DFT results

We ran r²SCAN on the chromium nickel germanide Cr₃NiGe₄ (R3, rhombohedral) and found that its maximum magnetic moment on an individual atom is 2.74 μ_B, its magnetization is 0.00 T, its magnitude of the spin polarization at the Fermi level is 0.00 % and its energetic preference for ferromagnetism over the lowest-lying alternative ordering is -55 meV per magnetic atom. When the iron nitride FeN (P4₂/mnm, tetragonal) is calculated with r²SCAN, the maximum magnetic moment on an individual atom is 3.22 μ_B, the magnetization is 0.00 T and the energetic preference for ferromagnetism over the lowest-lying alternative ordering is -576 meV per magnetic atom. We ran HSE06 on Mo₄VSc₂MnNi₂Li₆O₁₆ (P222, orthorhombic) (remark: the magnetic order is undecided) and found that its maximum magnetic moment on an individual atom is 4.14 μ_B, its magnetization is 0.07 T and its energetic preference for ferromagnetism over the lowest-lying alternative ordering is -181 meV per magnetic atom. When NiC (P-3m1) is calculated with r2SCAN+rVV10 (remark: the magnetic order is undecided), the maximum magnetic moment on an individual atom is 0.87 μ_B, the magnetization is 0.46 T, the magnitude of the spin polarization at the Fermi level is 72 % and the energetic preference for ferromagnetism over the lowest-lying alternative ordering is 0.0 meV per magnetic atom.